Simulation summary

| crystal | space group | method | result |
|---|---|---|---|
| Au₄In₂SnSb | I4/mmm | MACE-MPA-0 (machine-learned potential) | bulk modulus 59 GPa |
| ZrTa2Ge6 | C222 | PET-MAD-S 1.6 (machine-learned potential) | atomic volume 17 Å3/atom |